Zr3Se4Te2, sheet by HSE06 -> unit-cell parameter a 3.866 Å, b lattice parameter 20.02 Å, out-of-plane distance between the outermost atoms 3.740 Å
InB$_4$Sb$_5$ [Cm], neutral point defect $\mathrm{V_{B}}$ (site 1 of 2), 30-atom cell, from the pure elements by PET-OMAD-S (machine-learned potential) -> ΔE$_f$ -0.16 eV
CsCrP$_2$S$_7$ [C2], point defect $\mathrm{N_{S}}$ (site 4 of 4), 1 in 28 by r2SCAN -> total spin magnetic moment of the cell 11 μB
V$_6$GeSb [Pm$\bar{3}$], point defect $\mathrm{P_{Sb}}$, 1 in 4 by PBEsol+DMFT -> largest long-lived d-shell local moment in the paramagnetic state 0.281 μB, highest instantaneous on-site magnetic moment of the d electrons 1.899 μB